Computed values

compound	case	method	D(E) averaged from about 0.4 eV below to about 0.4 eV above EF [states/eV per atom]
delafossite PtCoO2	silver dopant on a platinum site (Ag_Pt), 14.3% Ag	HSE06	0.049